Calculated properties

Formula; Space group; System; Theory; Remark; Work function Φ [eV]
MgLa2P2; -; (100) film, about 12 Å thick (on the ordered crystal's own axes); optPBE-vdW; -; 3.20
orthorhombic Hf₂TaNbGe₂(001) surface; Immm, orthorhombic; t_film = 14.7 Å; HSE06; -; 3.13
HfTaSi; -; (001) film, about 7 Å thick (on the ordered crystal's own axes); r2SCAN; -; 3.19
cubic Ti₃Ga₂N(001) surface; P4₁32, cubic; t_film = 10.2 Å; r2SCAN+rVV10; -; 3.87
tetragonal Ni₄Al(001) surface; I4/m, tetragonal; t_film = 7.1 Å; HISS; -; 4.52
Cu4Al; P-3m1; (0001) surface, 20.3 Å film; r2SCAN; doubtful; 5.02
orthorhombic TaPd₃(100) surface; Pmmn, orthorhombic; t_film = 6.8 Å; rMS-RPBEl; -; 4.62
LaNi₂Zn₅; -; slab cut parallel to the (010) plane, ~7 Å thick, indexed on the ordered crystal's axes; HSE06; -; 3.78